With r2SCAN meta-GGA, we obtain for Ti3Pt4Bi4 [I-42m] an elastic constant C11 of 158 GPa, an elastic constant C12 of 99.2 GPa, an elastic constant C13 of 95.5 GPa, an elastic constant C33 of 151 GPa, an elastic constant C44 of 44.6 GPa and an elastic constant C66 of 52.3 GPa.
Calculations on Zr2CuP [P21/m, No. 11] with r2SCAN meta-GGA yield an elastic constant C46 of 12.9 GPa.
With r2SCAN meta-GGA, we obtain for La2Ni3 [Immm, No. 71] an elastic constant C44 of -3.8 GPa, an elastic constant C55 of 5.6 GPa and an elastic constant C66 of 47.5 GPa.
Calculations on Ba3Pb(SO4)4 [Pm, No. 6] with r2SCAN meta-GGA yield an elastic constant C11 of 107 GPa, an elastic constant C12 of 33.2 GPa, an elastic constant C13 of 36.0 GPa, an elastic constant C22 of 84.9 GPa, an elastic constant C23 of 53.3 GPa and an elastic constant C33 of 97.3 GPa.
Calculations on PtAuF6 [P-1, No. 2] with r2SCAN meta-GGA yield an elastic constant C45 of -4.4 GPa, an elastic constant C46 of -7.3 GPa and an elastic constant C56 of 7.3 GPa.
Calculations on Ti4ZnSn [C2/m, No. 12] with r2SCAN meta-GGA yield an elastic constant C11 of 181 GPa, an elastic constant C12 of 104 GPa, an elastic constant C13 of 62.3 GPa, an elastic constant C22 of 152 GPa, an elastic constant C23 of 87.4 GPa and an elastic constant C33 of 184 GPa.
With r2SCAN meta-GGA, we obtain for Ca3La3Pt4 [Amm2, No. 38] an elastic constant C11 of 97.9 GPa, an elastic constant C12 of 55.1 GPa, an elastic constant C13 of 53.7 GPa, an elastic constant C22 of 94.1 GPa, an elastic constant C23 of 44.6 GPa and an elastic constant C33 of 88.1 GPa.
With r2SCAN meta-GGA, we obtain for PdGaCrO6 [P42nm] an elastic constant C11 of 280 GPa, an elastic constant C12 of 218 GPa, an elastic constant C13 of 161 GPa, an elastic constant C33 of 483 GPa, an elastic constant C44 of 115 GPa and an elastic constant C66 of 206 GPa.
With r2SCAN meta-GGA, we obtain for Cu2ZnGeTeS3 [Cm, No. 8] an elastic constant C44 of 45.8 GPa, an elastic constant C55 of 45.6 GPa, an elastic constant C66 of 20.6 GPa, an elastic constant C15 of -0.4 GPa, an elastic constant C25 of -0.6 GPa and an elastic constant C35 of 0.4 GPa.
Calculations on AgAu4Sn [C2/m, No. 12] with r2SCAN meta-GGA yield an elastic constant C44 of 26.5 GPa, an elastic constant C55 of 11.1 GPa, an elastic constant C66 of 23.2 GPa, an elastic constant C15 of 0.9 GPa, an elastic constant C25 of -1.3 GPa and an elastic constant C35 of 6.9 GPa.
With r2SCAN meta-GGA, we obtain for Hf2TaGe6 [C222, No. 21] an elastic constant C11 of 276 GPa, an elastic constant C12 of 55.8 GPa, an elastic constant C13 of 59.2 GPa, an elastic constant C22 of 273 GPa, an elastic constant C23 of 59.7 GPa and an elastic constant C33 of 360 GPa.
With r2SCAN meta-GGA, we obtain for Ag2TiSnS4 [Pmn21, No. 31] an elastic constant C44 of 2.6 GPa, an elastic constant C55 of 8.1 GPa and an elastic constant C66 of 10.5 GPa.
With r2SCAN meta-GGA, we obtain for MgSnP2O7 [P-1, No. 2] an elastic constant C44 of 44.0 GPa, an elastic constant C55 of 36.5 GPa, an elastic constant C66 of 19.3 GPa, an elastic constant C14 of -5.8 GPa, an elastic constant C15 of 13.3 GPa and an elastic constant C16 of -11.0 GPa.
Calculations on Na2PdF4 [P21/c, No. 14] with r2SCAN meta-GGA yield an elastic constant C44 of 17.6 GPa, an elastic constant C55 of 13.8 GPa, an elastic constant C66 of 20.6 GPa, an elastic constant C15 of 1.4 GPa, an elastic constant C25 of 3.7 GPa and an elastic constant C35 of 8.5 GPa.
Calculations on Mn(H2PO4)2·2H2O [P21/c, No. 14] with r²SCAN+U+rVV10 yield an elastic constant C44 of 33.0 GPa, an elastic constant C55 of 23.6 GPa, an elastic constant C66 of 23.4 GPa, an elastic constant C15 of -13.0 GPa, an elastic constant C25 of -8.2 GPa and an elastic constant C35 of -18.4 GPa.
Calculations on MgZn3Ga [P21/m, No. 11] with r2SCAN meta-GGA yield an elastic constant C11 of 78.6 GPa, an elastic constant C12 of 38.4 GPa, an elastic constant C13 of 38.1 GPa, an elastic constant C22 of 151 GPa, an elastic constant C23 of 42.7 GPa and an elastic constant C33 of 78.8 GPa.